rev-vdW-DF2//r2SCAN+rVV10 predicts that the reaction [C5H14NSi]* + HfCpCl3 → Cl* + [C5H14NSi]Hf(C5H5)Cl2* (HfCpCl3 = trichloro(cyclopentadienyl)hafnium) at a full inhibitor layer of (dimethylamino)trimethylsilane (bound by SiMe3(NMe2) → SiC5H14N* + ½ H2; 1.9 per nm²) on bare Ru(0001) slab (1.57 nm² cell) (remark: not checked against measurements) has a ΔE, separated reactants → adsorbed products of 0.09 eV.
optB88-vdW//rev-vdW-DF2 predicts that the decomposition of adsorbed cyclo[CH(O)CH2CH2CHCHCH2CH2CH] to adsorbed 1,5-cyclooctadiene and adsorbed O on Rh(111) (cod: 1,5-cyclooctadiene) (remark: not checked against measurements) has a surface reaction energy ΔE, each adsorbate in its own cell of -0.53 eV.
HSE06-D3(BJ)//r2SCAN+rVV10 gives the reaction O-[C10H23Si]* + MoCl5 → O-MoCl4* + [C10H23Si]Cl at a full inhibitor layer of (dimethylamino)dimethyl(octyl)silane (bound by SiMe2(nOct)(NMe2) + H* → SiC10H23* + C2H7N; 2.7 per nm²), less one molecule per cell, on amorphous Al2O3 with 7.2 OH/nm² (1.11 nm² cell) (remark: not checked against measurements; energies may be too low, as the slab itself rearranged; one patch of a glass that a learned potential made; the separated products may be too high; the slab has a lower form) an overall reaction energy, separated reactants to separated products of -0.67 eV.
r2SCAN+rVV10//rev-vdW-DF2 predicts that the dissociation of adsorbed CH3CH2CC into adsorbed CH3CHCC and H on the Co/Si-terminated CoSi2(110) surface (remark: not checked against measurements) has a surface reaction energy ΔE, each adsorbate in its own cell of 0.33 eV.
r2SCAN+rVV10 predicts that the reaction [C5H4N]* + MoO2Cl2 → Cl* + [C5H4N]MoO2Cl* at a full inhibitor layer of pyridine (bound by pyridine → C5H4N* + ½ H2; 4.5 per nm²), less one molecule per cell, on clean TiN(100) surface (1.78 nm² cell) (remark: not checked against measurements; in the adsorbed product the ligand only bridges to the surface) has a ΔE, separated reactants → adsorbed products of -1.12 eV.
rev-vdW-DF2//r2SCAN+rVV10 predicts that the reaction [C4H9S]* + Hf(OtBu)4 → OtBu* + [C4H9S]Hf(OtBu)3* (Hf(OtBu)4 = tetrakis(tert-butoxo)hafnium) at a full inhibitor layer of butanethiol (bound by BuSH → C4H9S* + ½ H2; 6.1 per nm²) on bare Cu(111) (1.48 nm² cell) (remark: not checked against measurements; a product has no bond to the surface, and might desorb; a surface atom is drawn up, over an unknown barrier) has a ΔE, separated reactants → adsorbed products of 2.03 eV and an overall reaction energy, separated reactants to separated products of 4.17 eV.
r2SCAN+rVV10//rev-vdW-DF2 gives the reaction Al(CH3)Br2* → Al(CH3)Br* + Br* on Al-terminated γ-TiAl(110) (remark: this method puts whole depositions too far uphill; the slab's lower magnetic state isn't used) a surface reaction energy ΔE, each adsorbate in its own cell of 0.12 eV.
r2SCAN+rVV10//rev-vdW-DF2 gives the reaction Mo(N(CH3)2)3* → Mo(N(CH3)2)2* + N(CH3)2* on Mo(111) (remark: this method puts whole depositions too far uphill) a surface reaction energy ΔE, each adsorbate in its own cell of -0.63 eV.
optB88-vdW//rev-vdW-DF2 predicts that SiICH3* → CH3* + SiI* on the Si-terminated (10-11) surface of hexagonal MoSi2 (remark: not checked against measurements) has a surface reaction energy ΔE, each adsorbate in its own cell of -0.04 eV.
HSE06-D3(BJ)//r2SCAN+rVV10 gives the reaction O-H* + O-Hf(C5H5)(NMe2)2* → (O)2Hf(C5H5)(NMe2)* + HNMe2 (later ligand exchange; following O-H* + HfCp(NMe2)3 → O-Hf(C5H5)(NMe2)2* + HNMe2; the grafted Hf is bonded to two O and one OH of the surface) on hydroxylated monoclinic-phase HfO2 (001), bridging OH site density 7.6 per nm² (1.06 nm² cell) (remark: not checked against measurements) an overall reaction energy, products separated of 0.10 eV, a reaction energy including product desorption, at the best site found of -0.03 eV, a ΔE_rxn (adsorbed products, before desorption) of -1.22 eV and a desorption energy of the gas-phase product of 1.32 eV.
optB88-vdW//rev-vdW-DF2 predicts that the surface reaction Al(acac)I2(ads) → AlI2(ads) + acac(ads) on IrAl(110) with Al/Ir termination (acac: acetylacetonate) (remark: this method puts whole depositions too far uphill) has a surface reaction energy ΔE, each adsorbate in its own cell of 0.72 eV.
optB88-vdW//rev-vdW-DF2 gives dissociation of adsorbed CH3NH2 into CH3NH* and H* on Al-terminated Al3Ti(110) (remark: not checked against measurements) a surface reaction energy ΔE, each adsorbate in its own cell of -0.34 eV.
rev-vdW-DF2//r2SCAN+rVV10 gives the etch step (*Si)SiI3 + I(g) → *Si• + SiI4(g) (I• breaking the last Si-Si back bond; once the site has reacted with 2 HI) on Si(100)-(2×1):H with one H on each dimer atom (1.18 nm² cell) (remark: not checked against measurements; its electronic state is in doubt; other bonds change too; without the halogen atom's spin-orbit coupling) a reaction energy before product desorption, relative to the separated reactants of -1.41 eV.
r2SCAN+rVV10//rev-vdW-DF2 predicts that the reaction SiH2F2* → SiH2F* + F* on Si-terminated Mo3Si(110) (remark: not checked against measurements) has a surface reaction energy ΔE, each adsorbate in its own cell of 0.68 eV.
r2SCAN+rVV10//rev-vdW-DF2 gives Al(Me-amd)(C2H5)(a) → Al(C2H5)(a) + Me-amd(a) over Al3Sc(111) with Al/Sc termination (Me-amd: N,N'-dimethylacetamidinate) (remark: this method puts whole depositions too far uphill) a surface reaction energy ΔE, each adsorbate in its own cell of -0.06 eV.
optB88-vdW//rev-vdW-DF2 predicts that the reaction SiH4* + Cl* → SiH3* + HCl* on Co/Si-terminated CoSi(100) precovered with 8.5 Cl per nm² (1.17 nm² cell) (remark: not checked against measurements; the surface itself rearranges; the layer rearranges into a higher form than its reference, and a lower one may exist) has a surface reaction energy ΔE, each adsorbate in its own cell of 0.06 eV.
RPBE//rev-vdW-DF2 predicts that the reaction WOCl* → WCl* + O* on Si-terminated tetragonal WSi2(112) (remark: this method puts whole depositions too far uphill; the surface itself rearranges) has a surface reaction energy ΔE, each adsorbate in its own cell of 0.06 eV.
r2SCAN+rVV10//rev-vdW-DF2 gives the reaction AlH(CH2CHCH2)* → AlH* + CH2CHCH2* on Al/Rh-terminated RhAl(110) (remark: this method puts whole depositions too far uphill) a surface reaction energy ΔE, each adsorbate in its own cell of -0.03 eV.
RPBE//r2SCAN+rVV10 gives the ligand transfer F* + SiCl4 → Cl* + SiFCl3, which hands Cl to a top Ga atom (originally bonded to 3 F and 2 O; already with 2 Cl in place of as many F) on surface-fluorinated β-Ga2O3(010), 11.6 F nm⁻² (1.37 nm² cell) (remark: not checked against measurements; other bonds change too; the surface is metastable, as it has a lower form) an overall reaction energy, separated reactants to separated products of -0.16 eV, a reaction energy before product desorption, relative to the separated reactants of 0.03 eV and a desorption energy of the volatile product of -0.19 eV.
optB88-vdW//r2SCAN+rVV10 predicts that the reaction Ru(chd)(CO)2* + H2 → Ru(chd)(CO)(H2)* + CO on methylated amorphous SiO2 (a model of SiOCH), with 2.8 Si-CH3 and 1.4 OH per nm², carrying the product of Ru(chd)(CO)3 → Ru(chd)(CO)2* + CO (1.45 nm² cell) (remark: not checked against measurements; one patch of a glass that a learned potential made; the slab may have a lower form) has a ΔE, separated reactants → adsorbed products of 1.29 eV, an overall reaction energy, separated reactants to separated products of 1.50 eV and an E_des of the gaseous product of 0.21 eV.
optB88-vdW//rev-vdW-DF2 predicts that the reaction Ir(CH2CHCH2)(CO)3* + O* → Ir(CH2CHCH)(CO)3* + OH* on Ir(211) (remark: this method puts whole depositions too far uphill) has a surface reaction energy ΔE, each adsorbate in its own cell of -0.75 eV.
optB88-vdW//rev-vdW-DF2 predicts that SiN(C(CH3)(NCH3))(CH3)* + Cl* formation from SiClN(C(CH3)(NCH3))(CH3)* on (100)-oriented, nickel-terminated δ-Ni2Si (axes chosen so that b < a < c) (remark: not checked against measurements; the surface itself rearranges) has a surface reaction energy ΔE, each adsorbate in its own cell of -0.10 eV.
HSE06-D3(BJ)//r2SCAN+rVV10 gives the reaction OH* + MeSO3H → O3SMe* + H2O (surface group's replacement) on OH-covered wurtzite ZnO(0001) with 5.6 bridging OH groups per nm² (1.08 nm² cell) (remark: not checked against measurements; the polar slab has an unscreened field) an overall reaction energy at the best site found, separated reactants to separated products of -1.94 eV.
RPBE//rev-vdW-DF2 predicts that the reaction Mo(NH)F2* → Mo(HF)NF* on Mo/N-terminated β-Mo2N(001) (remark: this method puts whole depositions too far uphill) has a surface reaction energy ΔE, each adsorbate in its own cell of 1.85 eV.